quartz (SiO₂) (P3₂21), Ga–As complex (Ga_Si–As_Si), charge 0, atom: Ga with 4 O at 1.79 to 1.89 Å, part of the defect by HSE06 ΔSCF on r2SCAN geometries (remark: such values missed their lab check, which had only other elements) -> Ga 2p core-level binding energy shift relative to substitutional Ga on the Si site in charge state -1 1.29 eV